Calculated properties

Calculations on polar o-HfO2 with 12.5% of the cations replaced by La and 3.12% of the O sites left vacant as compensation (film constrained in plane to the (001) net of the polar phase, biaxially strained by 0%, own lowest-energy orientation, alloy modeled by one Hf28La4O62 SQS) with HSE06 on r2SCAN+rVV10 geometries (remark: not checked against measurements) yield an energy of the highest filled state with respect to the polar Pca2_1 film's, with the anions as the alignment reference of 0.00 eV and a conduction band edge relative to that of the polar Pca21 film, with levels aligned at the anions of 0.00 eV.

With HSE06 on r2SCAN+rVV10 geometries, we obtain for polar o-Hf0.5Zr0.5O2 with 12.5% of the cations replaced by Y and 3.12% of the O sites left vacant as compensation (film constrained in plane to the (111) net of the polar phase, biaxially strained by 0%, own lowest-energy orientation, alloy modeled by one Hf14Zr14Y4O62 SQS) (remark: not checked against measurements) an energy of the highest filled state with respect to the polar Pca2_1 film's, with the anions as the alignment reference of 0.00 eV and a conduction band edge relative to that of the polar Pca21 film, with levels aligned at the anions of 0.00 eV.

Calculations on charge-compensated Gd-doped tetragonal HfO2 (P42/nmc) with Gd on 6.25% of cation sites and vacancies on 1.56% of O sites (film constrained in plane to the (001) net of the polar phase, biaxially strained by 0%, own lowest-energy orientation, alloy modeled by one Hf30Gd2O63 SQS) with HSE06 on r2SCAN+rVV10 geometries (remark: not checked against measurements; the tetragonal cell is distorted, and is tetragonal only on average; 4f levels left out) yield an energy of the highest filled state with respect to the polar Pca2_1 film's, with the anions as the alignment reference of -0.03 eV and a conduction band edge relative to that of the polar Pca21 film, with levels aligned at the anions of 0.96 eV.

Calculations on polar orthorhombic (Pca21) Hf0.5Zr0.5O2 with Sn on 6.25% of the cation sites (clamped to the polar phase's (111) plane at +2% biaxial strain, in its own lowest orientation, one quasi-random Hf15Zr15Sn2O64 cell) with HSE06 on r2SCAN+rVV10 geometries (remark: not checked against measurements) yield an energy of the highest filled state with respect to the polar Pca2_1 film's, with the anions as the alignment reference of 0.00 eV and a conduction band edge relative to that of the polar Pca21 film, with levels aligned at the anions of 0.00 eV.

With HSE06 on r2SCAN+rVV10 geometries, we obtain for Pca2₁ ZrO2 with 12.5% Ce on the cation sites (film constrained in plane to the (001) net of the polar phase, biaxially strained by -2%, own lowest-energy orientation, alloy modeled by one Zr28Ce4O64 SQS) (remark: not checked against measurements) an energy of the highest filled state with respect to the polar Pca2_1 film's, with the anions as the alignment reference of -0.05 eV and a conduction band edge relative to that of the polar Pca21 film, with levels aligned at the anions of -0.13 eV.

Calculations on charge-compensated Zn-doped tetragonal Hf0.5Zr0.5O2 (P42/nmc) with Zn on 3.12% of cation sites and vacancies on 1.56% of O sites (film constrained in plane to the (001) net of the polar phase, biaxially strained by +2%, own lowest-energy orientation, alloy modeled by one Zr16Hf15ZnO63 SQS) with HSE06 on r2SCAN+rVV10 geometries (remark: not checked against measurements; the tetragonal cell is distorted, and is tetragonal only on average) yield an energy of the highest filled state with respect to the polar Pca2_1 film's, with the anions as the alignment reference of -0.21 eV and a conduction band edge relative to that of the polar Pca21 film, with levels aligned at the anions of 0.26 eV.